{"compound": "surface step Ru(C2H5)* + O* → Ru(C2H4)* + OH* on the (0001) face of ruthenium", "method": "harmonic transition-state theory on r2SCAN+rVV10//rev-vdW-DF2", "remark": "the same calculation in rev-vdW-DF2 missed its lab check on barriers", "200 °C forward rate constant per site at unit coverages, log10(k/s⁻¹)": 1.5, "300 °C forward rate constant per site at unit coverages, log10(k/s⁻¹)": 3.5, "400 °C forward rate constant per site at unit coverages, log10(k/s⁻¹)": 4.9, "log10 of the reverse rate coefficient in s⁻¹ per surface site at 300 °C, for unit coverages of the reacting species": 6.6}
{"compound": "planar-constrained hexagonal h-GaN with 16.7% of the cations replaced by B", "system": "lattice-matched in plane to wurtzite (0001), biaxially strained by +3%, one SQS supercell (Ga40B8N48)", "method": "PBEsol", "remark": "not checked against measurements", "ΔE relative to the wurtzite film [meV per formula unit]": 359.9}
{"compound": "amorphous SiO2 with 4.1 OH per nm²", "system": "tetrakis(dimethylamido)titanium adsorbed on a full inhibitor layer of acetic acid (bound by AcOH + OH* → C2H3O2* + H2O; 3.4 per nm²), 1.45 nm² cell, gas at 10 Pa", "method": "transition-state theory on optB88-vdW//r2SCAN+rVV10", "remark": "not checked against measurements; one patch of a glass that a learned potential made; the slab has a lower form; with estimated vibrations", "log10 θ_mol,eq (fractional, non-reactive) at 250 °C": -6.3}
{"compound": "Sn4NiLu", "space_group": "Cmmm, #65", "system": "after r2SCAN structural relaxation, unit cell with a < c < b", "method": "r2SCAN+SOC", "areal ballistic conductance for transport normal to the (001) plane [×10¹⁵ S/m²]": 0.387, "areal ballistic conductance for transport normal to the (100) plane [×10¹⁵ S/m²]": 0.451, "areal ballistic conductance for transport normal to the (010) plane [×10¹⁵ S/m²]": 0.167, "areal ballistic conductance for transport normal to the (110) plane [×10¹⁵ S/m²]": 0.447, "areal ballistic conductance for transport normal to the (101) plane [×10¹⁵ S/m²]": 0.409, "areal ballistic conductance for transport normal to the (011) plane [×10¹⁵ S/m²]": 0.384}
{"compound": "the gas-phase dissociation ZrF2Cl → ZrFCl + F", "method": "CCSD(T)//ωB97X-D3(BJ)", "remark": "not checked against measurements", "0 K bond dissociation energy [eV]": 6.95}
{"compound": "bare NiSi(010), in the setting Pnma, whose b is the shortest axis", "system": "surface Si atom (bonded to 4 Ni and Si, and to C of the adsorbate; 0.1 Å above the adsorbate-free surface's top heavy atom; one of 2 alike) beside intact adsorbed hexafluorobutadiene, coverage 0.89 per nm²", "method": "r2SCAN on r2SCAN+rVV10 geometries", "remark": "the thin slab distorts; the surface is metastable, as it has a lower form; at best metastable, as a reacted form is lower", "Si Bader charge (ground state) [e]": 0.83, "Bader charge on core-ionised Si, counting the hole's positive charge [e]": -0.06}
{"compound": "wurtzite CoO(0001) with 5.7 bridging OH per nm² (a model of native cobalt oxide)", "system": "reaction Ru(tmm)(CO)3 → C7H5O3Ru* + H* (by C-H scission, and then H2O leaves to the gas; Ru(tmm)(CO)3 = tricarbonyl(trimethylenemethane)ruthenium) at a full inhibitor layer of acetylacetone (enol) (bound by Hacac + OH* → C5H7O2* + H2O; 2.8 per nm²), less one molecule per cell,, 1.40 nm² supercell", "method": "r2SCAN+rVV10", "remark": "not checked against measurements; an unconfirmed saddle; other bonds change too", "TS energy relative to separated reactants [eV]": 0.09, "barrier height measured from the adsorbed state [eV]": 0.80, "ΔE‡ shift of the TS level by the inhibitor (inhibited − uninhibited, best site on each) [eV]": -0.14}
{"compound": "amorphous indium gallium zinc oxide with an atomic ratio of In:Ga:Zn = 5:1:3", "system": "Ga atom (bonded to 5 O; 2.60 Å from the defect) at an O vacancy (charge 0; the missing O was bonded to 3 In and 1 Ga; nearest metals In at 2.0 Å, In at 2.1 Å, In at 2.3 Å, Ga at 2.6 Å and In at 3.5 Å)", "method": "HSE06 on r2SCAN geometries", "remark": "such values missed their lab check; a learned potential made the glass; it may ionize in a larger cell", "NQCC C_Q for Ga-71 [MHz]": 25.0}
{"compound": "OH-terminated amorphous HfO2 (6.7 OH nm⁻²)", "system": "reaction [C6H6N]* + Hf(MeCp)2Me2 → Me* + [C6H6N]Hf(MeCp)2Me (Hf(MeCp)2Me2 = dimethylbis(methylcyclopentadienyl)hafnium) at a full inhibitor layer of aniline (bound by aniline + OH* → C6H6N* + H2O; 4.2 per nm²), less one molecule per cell,, 1.19 nm² periodic slab, gas held at 10 Pa", "method": "transition-state theory on ωB97M-V//r2SCAN+rVV10", "remark": "not checked against measurements; from a constrained structure, not a true saddle; one patch of a glass that a learned potential made; with estimated vibrations", "log10 of the net rate per site in s⁻¹ at 150 °C, ignoring competing reactions": -12.0, "log10 of the net rate per site in s⁻¹ at 250 °C, ignoring competing reactions": -10.3, "log10 of the net rate per site in s⁻¹ at 350 °C, ignoring competing reactions": -9.2}
{"compound": "a Ga dangling bond (backed by three N) near the interface of Si3N4 on the polar faces of GaN", "system": "0.6 Å into the GaN from interface 1, the Ga face, (0001), of GaN against Si3N4, total charge 0, reaction: among the atoms of Ga-H + HF, a step that breaks Ga-H, Ga-F, Si-F and N-H and forms Ga-F and H-H", "method": "RPBE", "remark": "one path at one site in one model; not checked against measurements", "initial-state energy relative to the isolated neutral passivated site and gas-phase HF [eV]": 0.07, "energy of the final configuration relative to an isolated uncharged passivated centre and one HF molecule in vacuum [eV]": 0.42, "reaction energy from isolated reactants to isolated products [eV]": -0.70}
{"compound": "amorphous Si2N2O", "system": "reaction Si-N + NH3 → Si-NH2 + H-N of one molecule with one Si-N bond, at one 1.75 Å bond picked as typical, with the attacked Si bonded to 4 N, and the leaving N to 3 Si at angles of 90° and 151° to the bond", "method": "r2SCAN on r2SCAN+rVV10 geometries", "remark": "the same calculation in r2SCAN+rVV10 missed its lab check on reaction energies; a learned potential made the glass", "product-state energy with the free molecule plus empty glass as the zero of energy (negative = more stable) [eV]": 2.38}
{"compound": "H-terminated Si0.5Ge0.5(100)-(2×1) surface with one H per dimer atom", "system": "etch step (*Ge)(*GeH)(*Si)SiH + Cl2(g) → (*Ge)(*Si)SiHCl + *GeHCl (Cl2 breaking the Si-Ge dimer bond), Si site with initial d(Si–H) = 1.49 Å, d(Si–Si) = 2.36 Å, d(Si–Ge) = 2.40, 2.45 Å, 1.22 nm² supercell", "method": "transition-state theory on r2SCAN+rVV10", "remark": "this method missed its lab check on barriers; a lower path may exist; one random arrangement of the alloy", "log10 r (r in s⁻¹ per free site) from the gas phase at 1 Torr, 25 °C": 1.6, "log10 r (r in s⁻¹ per free site) from the gas phase at 1 Torr, 250 °C": 2.2, "log10 r (r in s⁻¹ per free site) from the gas phase at 1 Torr, 600 °C": 2.7, "log10 of the rate constant (s⁻¹) from the adsorbed state at 25 °C": 7.5, "log10 of the rate constant (s⁻¹) from the adsorbed state at 250 °C": 9.6, "log10 of the rate constant (s⁻¹) from the adsorbed state at 600 °C": 10.8}
{"compound": "wurtzite Al0.67Sc0.33N with Y on 12.5% of the cation sites", "system": "stress-free, one quasi-random Al26Sc16Y6N48 cell", "method": "LDA", "ε_⊥(0) relative to c at fixed strain": 10.79, "clamped static relative permittivity along the c axis": 16.23}
{"compound": "oxygen interstitial near the heterointerface of an amorphous Al2O3 film on amorphous InGaZn4O7", "system": "on the a-Al2O3 side, 5.4 Å from interface 2, bonds: 1 O at charge +2, 4 Al at charge -2", "method": "r2SCAN", "remark": "one site in one model; shallow levels aren't counted; the defect moves or rebonds away from this site; its depth differs with its charge", "stable charge state at the a-InGaZn4O7 VBM [e]": 0.00, "stable charge q with the Fermi energy at the amorphous InGaZn4O7 conduction-band edge [e]": -2}
{"compound": "Al3V", "space_group": "I4/mmm", "system": "interstitial Al, D022 structure", "method": "r2SCAN", "remark": "not checked against measurements; uses lower magnetic states in which it wasn't relaxed", "defect formation energy (effective), E_f^eff, for the on-stoichiometry crystal at 300 °C [eV]": 5.13}
{"compound": "AlCl3 on the Si(100)-(2×1):Br surface, one Br on every dimer atom", "system": "molecular adsorption, coverage 0.85 nm⁻²", "method": "r2SCAN+rVV10", "deformation energy of the substrate [eV]": 0.06, "energy cost of distorting the adsorbate from its free geometry to its adsorbed geometry [eV]": 0.16, "interaction energy of the strained adsorbate and surface in the distortion/interaction analysis [eV]": -0.75, "nonlocal dispersion component of E_ads [eV]": -0.27, "ΔZPE of adsorption [eV]": 0.01, "highest-frequency harmonic mode of the adsorbate [cm-1]": 590}
{"compound": "amorphous In-Ga-Zn oxide (In:Ga:Zn = 1:3:6)", "system": "18 O atoms (those within 4 Å of the defect) at an O vacancy holding one H (charge -1; as H on metal; the missing O was bonded to 1 Ga and 2 Zn; nearest metals Ga at 1.5 Å, Zn at 1.7 Å, Zn at 1.8 Å, Zn at 2.7 Å and Ga at 3.3 Å)", "method": "r2SCAN", "remark": "not checked against measurements; a learned potential made the glass; metals trap two of the electrons, and in HSE06 such forms are almost never as stable as charge +1; without the cell's charged background, about 0.2 eV higher per unit of positive charge", "initial-state contribution to the mean oxygen 1s binding-energy shift from the same atoms in the absence of the defect [eV]": -0.17}
{"compound": "exchange reaction TiCl4(g) + Al(C2H5)3(g) → Ti(C2H5)Cl3(g) + Al(C2H5)2Cl(g)", "method": "CCSD(T)//ωB97X-D3(BJ)", "remark": "not checked against measurements", "reaction enthalpy ΔH_r (298 K) [kJ mol⁻¹]": -35.1}
{"compound": "aqueous-phase scission of the silicon–tin bond in SiF3-SnH3 (a molecular model for SiGeSn) by the OH⁻ ion", "system": "explicit solvation by 3 further H2O, 1 mol dm⁻³ etchant, by an associative mechanism", "method": "PBE0-D3(BJ)/SMD//B3LYP-D4", "remark": "this method missed its lab check", "free energy of the pre-reaction complex with respect to the isolated reactants at 25 °C [kJ mol⁻¹]": 37.8, "Gibbs free energy of the first intermediate (adduct) relative to the separated reactants at 25 °C [kJ mol⁻¹]": -61.8, "relative free energy of TS2 at 25 °C (Si-Sn cleavage, separated reactants taken as zero) [kJ mol⁻¹]": -46.0, "free energy of intermediate 2, with the bond cleaved and a new group on the centre, relative to the isolated reactants at 25 °C [kJ mol⁻¹]": -69.4, "G(TS3, Si-O forming) − G(separated reactants) at 25 °C [kJ mol⁻¹]": -61.4, "relative Gibbs energy of IM3 at 25 °C (bond broken, new group bound to the center, separated reactants = 0) [kJ mol⁻¹]": -76.2}
{"compound": "beta-Si3N4", "system": "bismuth substituting for silicon (Bi_Si), overall spin moment 0 μB when the defect charge is -1, 1 μB when it is -2", "method": "r2SCAN", "remark": "it has rearranged away from the named sites; this method missed its lab check", "trap level E_t − E_v (-/2-) [eV]": 4.16, "trap depth E_c − E_t (-/2-) [eV]": 0.83}
{"compound": "beta-Ga2O3", "space_group": "C2/m, #12", "system": "silicon–oxygen complex (Si_Ga–O_i), net charge -1, at the Ga lattice position having 4 O atoms 1.84 to 1.87 Å away", "method": "r2SCAN", "Bader charge of one O atom 0.8 Å from the defect center [e]": -1.45, "Bader charge of one O atom 1.8 Å from the defect center [e]": -1.46, "mean Bader charge per atom for 2 O atoms lying 1.9 Å from the defect center [e]": -1.46, "Bader charge of one Ga atom 2.2 Å from the defect center [e]": 1.95, "Bader charge of one Ga atom 2.3 Å from the defect center [e]": 1.98, "Bader charge of one O atom 2.6 Å from the defect center [e]": -1.43}
{"compound": "C at the Ir(111)/3C-SiC(111) coincidence interface with Si-terminated SiC", "system": "1 solute per 0.77 nm², 4:3 surface unit cell match, twist angle 30°, SiC strain 1.9% and 1.9%", "method": "r2SCAN", "remark": "not checked against measurements; an idealized interface, with no sites tried inside the SiC; the conductor would break within itself first", "ΔE_FS of an interstitial solute, bulk Ir site to Ir fracture surface (negative if bound) [eV]": -2.40}
{"compound": "gas-phase dissociative ionization e⁻ + AlMePh → AlPh⁺ + CH3 + 2 e⁻", "method": "CCSD(T)//ωB97X-D3(BJ)", "remark": "not checked against measurements", "thermochemical onset at 0 K [eV]": 9.53}
{"compound": "Zn12Lu", "space_group": "I4/mmm, #139", "system": "cell and coordinates from the r²SCAN meta-GGA", "method": "HSE06 + Boltzmann transport with a constant mean free path", "remark": "the same calculation in r2SCAN missed its lab check; the mean Hall coefficient's sign depends on the scattering that is assumed", "ordinary Hall effect (OHE) coefficient in a weak a-axis magnetic field at 295 K (negative for electrons) [×10⁻¹⁰ m³/C]": -0.827, "normal Hall coefficient at 295 K in a weak magnetic field parallel to c (negative for n-type conduction) [×10⁻¹⁰ m³/C]": 4.32, "ordinary Hall effect (OHE) coefficient averaged over orientations at 295 K (weak field, negative for electrons) [×10⁻¹⁰ m³/C]": 0.888}